r²SCAN+rVV10 predicts that (Mg, Ge) co-doped layered hexagonal AlN with 4.17% Mg and 4.17% Ge on the cation sites, layers held flat (unstressed, disorder represented by a single Al44Mg2Ge2N48 quasirandom cell) has a N effective coordination number of 4.7 and a mean bond distance of N to its bonded neighbours of 1.949 angstrom.
r²SCAN+rVV10 predicts that Al0.67Sc0.33N with 16.7% cation-site Y doping in the layered-hexagonal (h-BN-type) phase, layers held planar (epitaxially strained to the (0001) plane of the wurtzite phase at -2% biaxial strain, single Al24Sc16Y8N48 SQS) has a N effective coordination number of 3.5 and a mean bond distance of N to its bonded neighbours of 1.960 angstrom.
r²SCAN+rVV10 gives layered hexagonal (held flat) GaN with Zn on 25% of the cation sites and Ge on 25% of the cation sites (stress-free, one quasi-random Ga24Zn12Ge12N48 cell) a N effective coordination number of 3.5 and a mean bond distance of N to its bonded neighbours of 1.936 angstrom.
r²SCAN+rVV10 predicts that rs-AlN with 8.33 cation% Be and 8.33 cation% Sn (unstressed, disorder represented by a single Al40Be4Sn4N48 quasirandom cell) has a N effective coordination number of 5.6 and a mean bond distance of N to its bonded neighbours of 2.015 angstrom.
r²SCAN+rVV10 gives zinc blende AlN co-doped with 25% Mg and 12.5% V on the cation sites (unstressed, disorder represented by a single Al30Mg12V6N48 quasirandom cell) a N effective coordination number of 3.6 and a mean bond distance of N to its bonded neighbours of 1.900 angstrom.
r²SCAN+rVV10 gives (Sr, Ti) co-doped layered hexagonal AlN with 25% Sr and 25% Ti on the cation sites, layers held flat (unstressed, disorder represented by a single Al24Sr12Ti12N48 quasirandom cell) a N effective coordination number of 3.2 and a mean bond distance of N to its bonded neighbours of 1.960 angstrom.
r²SCAN+rVV10 gives the zinc-blende phase of Al0.75Sc0.25N in which hafnium substitutes for 2.08% of the cations and carbon for 2.08% of the anions (unstressed, disorder represented by a single Al35Sc12HfCN47 quasirandom cell) a N effective coordination number of 3.9, a mean bond distance of N to its bonded neighbours of 1.940 angstrom, a C effective coordination number of 4.0 and a mean bond distance of C to its bonded neighbours of 1.993 angstrom.
r²SCAN+rVV10 gives Ca/Nb co-substituted wurtzite GaN with cation-site fractions of 25% Ca and 12.5% Nb (unstressed, disorder represented by a single Ga30Ca12Nb6N48 quasirandom cell) a N effective coordination number of 3.4 and a mean bond distance of N to its bonded neighbours of 1.988 angstrom.
r²SCAN+rVV10 predicts that rs-AlN with 4.17 cation% Sr and 4.17 cation% Ge (unstressed, disorder represented by a single Al44Sr2Ge2N48 quasirandom cell) has a N effective coordination number of 5.7 and a mean bond distance of N to its bonded neighbours of 2.035 angstrom.
r²SCAN+rVV10 predicts that rs-AlN with 16.7 cation% Mg and 16.7 cation% Sn (unstressed, disorder represented by a single Al32Mg8Sn8N48 quasirandom cell) has a N effective coordination number of 5.8 and a mean bond distance of N to its bonded neighbours of 2.083 angstrom.
r²SCAN+rVV10 gives (Mg, Zr) co-doped layered hexagonal AlN with 8.33% Mg and 8.33% Zr on the cation sites, layers held flat (epitaxially strained to the (0001) plane of the wurtzite phase at -3% biaxial strain, single Al40Mg4Zr4N48 SQS) a N effective coordination number of 3.2 and a mean bond distance of N to its bonded neighbours of 1.792 angstrom.
r²SCAN+rVV10 predicts that zinc blende GaN with Ca on 4.17% of the cation sites and Sn on 4.17% of the cation sites (stress-free, one quasi-random Ga44Ca2Sn2N48 cell) has a N effective coordination number of 3.9 and a mean bond distance of N to its bonded neighbours of 1.956 angstrom.
r²SCAN+rVV10 gives the zinc-blende phase of Al0.75Sc0.25N in which hafnium substitutes for 4.17% of the cations and carbon for 4.17% of the anions (unstressed, disorder represented by a single Al34Sc12Hf2C2N46 quasirandom cell) a N effective coordination number of 3.8, a mean bond distance of N to its bonded neighbours of 1.946 angstrom, a C effective coordination number of 4.0 and a mean bond distance of C to its bonded neighbours of 1.990 angstrom.